First-principles data

Calculations on the reaction CCCHCO* → CCHCC* + O* on Ir(100) with harmonic transition-state theory on r2SCAN+rVV10//rev-vdW-DF2 (remark: the same calculation in rev-vdW-DF2 missed its lab check on barriers) yield a log10 kf(200 °C) in s⁻¹ of 0.2, a log10 kf(300 °C) in s⁻¹ of 2.3, a log10 kf(400 °C) in s⁻¹ of 3.8 and a log10 of the reverse reaction rate per site in s⁻¹ at unit coverages and 300 °C of 3.8.
Calculations on the band of the antisymmetric B-H stretch of BH2 bonded to two Si (one mode per cell) at the reacting site after the step BH3(g) → BH2* + H* (at neighbouring atoms of two dimers in one row (bare Si and bare Si)) on otherwise H-covered Si(001)-2×1 (2.4 nm² cell) with rev-vdW-DF2 (remark: not checked against measurements; the product may have lower forms) yield an IR intensity per cell from the dynamic dipole normal to the surface of 6.6 km/mol.
Calculations on C on Si's site next to Ge on Si's site in β-Si3N4 (space group P63/m) (charge -1, spin 1/2, about C1 symmetry) with HSE06 hybrid DFT yield a spin population summed over all C atoms of 0.62 electrons, a spin population summed over all Ge atoms of 0.04 electrons, a spin population summed over all N atoms of 0.21 electrons and a spin population summed over all Si atoms of 0.13 electrons.
With DFT (PBEsol), we obtain for a 2-atom Sn cluster on Ru(0001) covered by a full monolayer of H in fcc hollow sites (most stable structure located, not reacted with the substrate) (remark: the same calculation in r2SCAN+rVV10 missed its lab check; includes the adatoms' reaction with the surface's H) an Eb/n relative to isolated adatoms (positive = attractive) of 0.06 eV and an E_detach (one atom to an isolated adatom) of 0.12 eV.
With TASK on r2SCAN geometries, we obtain for heavily Sb-doped In2O3 (Ia-3) with 1.56% substitution on the In sublattice (4.8×10²⁰ cm⁻³) (ordered neutral dopants, site CN = 6 (O neighbors), undoped-host lattice (r2SCAN), w/o SOC) (remark: not checked against measurements) an impurity potential seen by electrons 0.99 eV from EC at a crystal momentum transfer of 0.54 Å⁻¹ (rms matrix element × V_cell) of 230 eV Å³.
Calculations on the gas-phase protolysis Ru(CH3)Cp(CO)2 + HCOOH → Ru(HCOO)Cp(CO)2 + CH4 with r2SCAN-D4//ωB97X-D3(BJ) (remark: the same calculation in ωB97M-V missed its lab check on activation energies; one step's saddle wasn't found in DFT) yield a singlet TS enthalpy at 298 K with respect to the isolated reactants (step 1 of 2) of 101.4 kJ/mol.
Calculations on the C_{O}-Si_{Hf} complex in HZO (space group Pc, #7) (polar orthorhombic phase, Hf and Zr in alternate (001) planes, charge +2, on the O site with 2 Hf at 2.12 to 2.24 Å and 2 Zr at 2.15 to 2.26 Å, atom: Si with 4 O at 1.69 to 1.90 Å and 1 C at 1.87 Å, part of the defect) with r2SCAN ΔSCF (remark: such values missed their lab check; the frozen core may make Si's shifts 10 to 20% too large) yield a ΔEB(Si 2p) relative to Si_Hf (q = 0) of -0.52 eV, an initial-state term of ΔEB(Si 2p) (reference: Si on the Hf site, defect charge 0) of -0.12 eV and a final-state contribution to the Si 2p core-level shift relative to Si on the Hf site in charge state 0 of -0.40 eV.
Calculations on an O atom (bonded to 2 In, 1 Ga and 1 Zn at 1.94 to 2.21 Å) in amorphous In-Ga-Zn oxide (In:Ga:Zn = 3:1:1) (defect-free, quenched sample 5) with HSE06 on r2SCAN geometries (remark: such values missed their lab check; a learned potential made the glass; the sign means little, as η is near 1) yield a C_Q (e²qQ/h) of ¹⁷O of -1.71 MHz.